DFT results

1. Mo(C6H6) adsorbed on Mo(321): rev-vdW-DF2 (remark: this method missed its lab check) formation energy with Mo(s), CH$_4$(g) and H$_2$(g) as reference states 4.28 eV
2. asymmetrical tilt boundary (0 1 -1)/(-4 5 -1) in face-centered cubic copper, tilt axis [111], misorientation 49.1°: r2SCAN V$_{exc}$ per unit area 0.22 angstrom, shortest copper-copper distance 2.29 angstrom
3. alpha-Al$_2$O$_3$, oxygen vacancy defect (VO), charge -1, spin 1/2, about C1 symmetry, nucleus: Al with 3 O at 1.92 to 2.03 Å, 2.68 Å from the atom with the most spin: r²SCAN on HSE06 geometries (remark: this charge is never the stable one; the isotropic part lacks core polarization) ²⁷Al Fermi contact coupling A$_{iso}$ 11.6 MHz, axial part b of the aluminum-27 hyperfine interaction (A∥ = A$_{iso}$ + 2b) 26.0 MHz
4. chlorine at an asymmetric Σ75 (3 -4 0)/(2 -11 10) grain boundary with a misorientation of 52.2° in CsCl-type RuAl, lowest arrangement found, 3.0 solute atoms per nm²: PBEsol (remark: not checked against measurements; the solute changed the boundary's structure; a lower structure may exist) mean E$_{seg}$ per solute atom (vs. most stable site in bulk RuAl, negative = bound) -4.34 eV
5. wurtzite ZnO [P6$_3$mc, no. 186], niobium-for-zinc substitution (NbZn), charge +3, no free-carrier scattering, 1e20 defects/cm³, averaged over directions: PBEsol (partly with r²SCAN force constants) + T-matrix and Boltzmann transport (remark: the same calculation in r2SCAN missed its lab check on dopants that give free carriers; the defect's scattering is probably a little low; the change in the bonds probably reaches beyond the atoms calculated) κ$_{lat}$ at room temperature with boundary scattering (L = 20 nm) 7.22 W/(m·K), κ$_{lat}$ at room temperature with boundary scattering (L = 100 nm) 11.6 W/(m·K), κ$_{lat}$ at room temperature with boundary scattering (L = 1000 nm) 17.2 W/(m·K)
6. amorphous InGaZnO4 of low density (4.75 g/cm³), O atom (bonded to 1 In and 3 Zn at 2.04 to 2.12 Å), defect-free, quenched sample 4: r2SCAN (remark: such values missed their lab check; a learned potential made the glass) C_Q (e²qQ/h) of ¹⁷O 2.59 MHz, quadrupole asymmetry parameter η 0.85
7. bond scission in SiH$_2$I$_2$* yielding SiH$_2$I* + I* on hexagonal MoSi$_2$(10-11) terminated by Si atoms: optB88-vdW//rev-vdW-DF2 (remark: not checked against measurements; the surface itself rearranges) ΔE$_r$ (each adsorbed species calculated separately) -1.16 eV
8. Ta + Ir system (two neutral atoms in free space), lowest electronic state found, relative to the separate atoms: scalar-relativistic Hartree-Fock (remark: not checked against measurements; lacks spin-orbit coupling, which matters here) energy relative to the separated atoms at R = 1.8 Å 3.565 eV, energy relative to the separated atoms at R = 2 Å 0.783 eV